First-principles data

We ran PBEsol ΔSCF on r2SCAN+rVV10 geometries on a surface Cu atom (bonded to H and 9 Cu; level with the adsorbate-free surface's top heavy atom; one of 2 alike) beside the adsorbed product of the step C5H5* → C5H4* + H* (earlier: Cp is adsorbed alone) on bare Cu(111) (coverage 1.14 per nm²) (remark: its lab check passed, but had no case like this; the product may have lower forms) and found that its Cu 2p3/2 BE (vs. E_F, one-point calibration to experiment) is 932.74 eV and its Cu 2p3/2 chemical shift referenced to the substrate's own Cu 2p3/2 line is -0.08 eV.